According to r2SCAN meta-GGA, a (010) slab of orthorhombic Pt5NiGe3 (Amm2, no. 38) (11.5 Å thick film) has a density of states within about 0.2 eV of the Fermi level of 0.350 states/eV per atom. At the DFT-LDA level, a (101) slab of tetragonal Y5Ru4Ga (P4/mmm, no. 123) (13.3 Å thick film) (remark: doubtful) shows a density of states within about 0.2 eV of the Fermi level of 0.707 states/eV per atom. According to DFT-LDA, a (100) slab of tetragonal Y2InSn2 (P4/mbm, no. 127) (7.7 Å thick film) (remark: doubtful) has a density of states within about 0.2 eV of the Fermi level of 0.526 states/eV per atom. According to r2SCAN meta-GGA, a (110) slab of monoclinic Ag4Cu3 (C2/m, no. 12) (10.9 Å thick film) has a density of states within about 0.2 eV of the Fermi level of 0.284 states/eV per atom. According to HSE06 hybrid DFT, hexagonal HfPdNiAl (P63mc, no. 186) has a density of states within about 0.2 eV of the Fermi level of 0.453 states/eV per atom. At the vdW-DF3-opt1 level, the (101) surface of Ti3Ru2Pt (P4/mmm) (8.8 Å film) shows a density of states within about 0.2 eV of the Fermi level of 0.800 states/eV per atom. At the GGA-PBEsol level, a (100) slab of tetragonal LaCoBN (P4/nmm, no. 129) (16.6 Å thick film) shows a density of states within about 0.2 eV of the Fermi level of 0.282 states/eV per atom. According to HSE06 hybrid DFT, a (11-20) slab of hexagonal Nb4InC2Bi (P-6m2, no. 187) (8.1 Å thick film) has a density of states within about 0.2 eV of the Fermi level of 0.432 states/eV per atom. At the DFT-LDA level, a (110) slab of tetragonal TiPtAu (I4mm, no. 107) (7.1 Å thick film) shows a density of states within about 0.2 eV of the Fermi level of 0.723 states/eV per atom. According to r2SCAN meta-GGA, a (100) slab of φ-AgIn2 (I4/mcm, no. 140) (13.6 Å thick film) has a density of states within about 0.2 eV of the Fermi level of 0.425 states/eV per atom. According to GGA-PBEsol, a (11-20) film of YHf2N3 (about 10 Å thick (on the ordered crystal's own axes), with La for the outermost Y) has a density of states within about 0.2 eV of the Fermi level of 0.441 states/eV per atom. According to r²SCAN+D3(BJ), the (10-10) surface of Au2Cu (P-62m) (19.5 Å film) has a density of states within about 0.2 eV of the Fermi level of 0.283 states/eV per atom.